First-principles data

We ran r2SCAN+U+rVV10 on Cr2XeF10 (space group P-1) and found that its C44 is 14.3 GPa, its C55 is 13.9 GPa, its C66 is 8.6 GPa, its C14 is -3.7 GPa, its C15 is 3.0 GPa and its C16 is 0.5 GPa. When monoclinic Mo$_4$Nd$_2$TlLiO$_{16}$ (space group C2/c) is calculated with r²SCAN, the density-of-states mass of conduction electrons is 8.5 mₑ, the conduction band effective density of states N$_c$ at 300 K is 6.2e+20 cm⁻³, the energy separation to the next conduction band is 0.00 eV, the effective hole mass is 4.0 mₑ, the m$_{dh}$* is 6.5 mₑ and the N$_V$ (300 K) is 4.1e+20 cm⁻³. We ran r2SCAN+U on monoclinic AgCu$_2$F$_5$ (silver copper fluoride) (space group P2$_1$/m) and found that its maximum spin moment within an atomic sphere is 0.78 μ_B and its energy by which the best altermagnetic configuration is favored over the best non-altermagnetic one is -0.3 meV per magnetic atom. When Zr7P4 (space group C2/m) is calculated with r²SCAN, the n(Zr 4d) per atom summed over filled states is 3.2, the occupied Zr 4d band center relative to the Fermi level is -2.04 eV, the n(P 3p) per atom summed over filled states is 3.7 and the occupied P 3p band center relative to the Fermi level is -3.90 eV. When tetragonal MgCoF$_4$ (magnesium cobalt fluoride) (space group I4$_1$md) is calculated with GW (G0W0 from r2SCAN), the computed band gap is 6.45 eV. When MgAu2In2 (space group Pmmn) is calculated with r²SCAN, the ΔH$_f$ is -0.41 eV/atom. We ran r²SCAN on tetragonal Ni-Ga compound NiGa$_5$ (space group I4/mcm) and found that its shortest Ni–Ga bond length is 2.40 Å. We ran HSE on monoclinic Mn$_2$O$_4$B (space group P2$_1$/c) and found that its computed smallest direct gap is 2.51 eV.